First-principles data

When Au$_{6}$CdPd (space group I4/mmm) is calculated with MS-B86bl (remark: doubtful), the density of electronic states g(E) within roughly 0.2 eV on either side of the Fermi level is 0.307 states/eV per atom.
When Al$_{2}$IrPt (space group Fm$\bar{3}$m) is calculated with GAM, the density of electronic states g(E) within roughly 0.2 eV on either side of the Fermi level is 0.637 states/eV per atom and the average Fermi velocity is 4.798 10⁵ m/s.
When RhRu$_{2}$Ta (space group I$\bar{4}$m2) (in the unit cell of TaRhCu$_{2}$) is calculated with MS1, the density of electronic states g(E) within roughly 0.2 eV on either side of the Fermi level is 0.767 states/eV per atom and the average Fermi velocity is 4.862 10⁵ m/s.
When B1 GaP is calculated with HSE12s, the density of electronic states g(E) within roughly 0.2 eV on either side of the Fermi level is 0.436 states/eV per atom and the average Fermi velocity is 9.686 10⁵ m/s.
When AgIn$_{2}$Nb (space group P4/mmm) is calculated with r2SCAN, the density of electronic states g(E) within roughly 0.2 eV on either side of the Fermi level is 0.274 states/eV per atom, the average Fermi velocity is 5.893 10⁵ m/s, the Drude ħω_p (rms average over x, y and z) is 4.110 eV, the ħω_p,ab is 4.022 eV, the ħω_p,c is 4.280 eV and the ρ × λ (directional average) is 22.18 10⁻¹⁶ Ω m².
When As$_{2}$CaMn$_{2}$ (space group P$\bar{3}$m1) is calculated with PBEsol (remark: not the ground state), the density of electronic states g(E) within roughly 0.2 eV on either side of the Fermi level is 0.675 states/eV per atom, the spin polarization near E$_{F}$ is 10.41 % and the largest local magnetic moment (spin contribution) is 2.199 μB.
When CaIn$_{5}$Li (space group P4/mmm) is calculated with HSE06, the density of electronic states g(E) within roughly 0.2 eV on either side of the Fermi level is 0.396 states/eV per atom.
We ran WC on hcp Ru (space group P63/mmc) and found that its density of electronic states g(E) within roughly 0.2 eV on either side of the Fermi level is 0.813 states/eV per atom and its average Fermi velocity is 6.448 10⁵ m/s.
We ran MS2 on Au$_{2}$InZn$_{3}$ (space group P$\bar{4}$m2) (remark: doubtful) and found that its density of electronic states g(E) within roughly 0.2 eV on either side of the Fermi level is 0.316 states/eV per atom.
We ran PBEsol+SOC on CoMo$_{3}$Rh$_{2}$ (space group P$\bar{6}$m2) (under 2 GPa) and found that its density of electronic states g(E) within roughly 0.2 eV on either side of the Fermi level is 0.973 states/eV per atom, its largest local magnetic moment (spin contribution) is 0.505 μB and its magnitude of the largest atomic orbital magnetic moment is 0.040 μB.
When MgHfPtZn (space group F-43m) (at 5 GPa) is calculated with PBEsol+SOC, the density of electronic states g(E) within roughly 0.2 eV on either side of the Fermi level is 0.423 states/eV per atom and the average Fermi velocity is 3.898 10⁵ m/s.
We ran revTPSS on S$_{3}$SeSnTa (space group P3m1) and found that its density of electronic states g(E) within roughly 0.2 eV on either side of the Fermi level is 0.443 states/eV per atom.